Compound  Space group  System  Functional  Result  experiment
MgPo  F-43m  -  r²SCAN+rVV10  density 5.33 g/cm³; energy of cohesion 2.86 eV atom⁻¹  MgPo (NiAs type, P63/mmc): density 6.7 g/cm³ (calculated from lattice parameters)
WSiO5  C2/c  -  G0W0 with spin-orbit coupling  calculated E_gap 4.22 eV  -
ordered Cd0.5Zn0.5Se  P-4m2  -  r²SCAN+rVV10  density 5.51 g/cm³; energy above the lowest-energy combination of other phases 14 meV per atom; energy of cohesion 2.86 eV atom⁻¹  -
Zn2SnSiP4  I-4  (101) surface  r2SCAN  surface energy γ 0.90 J/m2  -
InLa3O6  Cmc2_1  -  r²SCAN+rVV10  net magnetic moment μ 0.00 μB/atom  -
Au2Ga  Cmc21  -  PBEsol  B_0 135 GPa  -
Sm2BaO4  Pnma  -  r2SCAN  B_0 113 GPa  -
CuTlTe  P2_1/m  -  r²SCAN+rVV10  net magnetic moment μ 0.00 μB/atom  -
AlTi2V2N3  P63/mmc  -  r2SCAN  B_0 211 GPa  -
InY2Se  R-3m  neutral vacant In site (Va_In)  r²SCAN+rVV10  M_tot(with vacancy) − M_tot(pristine) 0.00 Bohr magnetons  -
CuY3SiS7  P6_3  -  r²SCANh  calculated E_gap 2.69 eV  -
GaY6Se2S3  C2/m  -  r²SCAN+rVV10  net magnetic moment μ 0.00 μB/atom  -
Zr4Ca4Ge7SiO28  P1  -  r2SCAN  formation energy per atom -2.76 eV atom⁻¹  -
CaAs2O6  P-31m  -  the study of doping limits (r²SCAN, against HSE06's band edges)  n-type doping limit below the conduction band minimum 0.77 eV; E_F − E_V at the p-type doping limit 1.50 eV  -
LaNi2ZnAl4  Immm  (001) surface, no spin  r2SCAN  surface energy γ 1.54 J/m2  -
NiGeF6  R-3  -  r2SCAN  net magnetic moment μ 0.00 μB/atom  -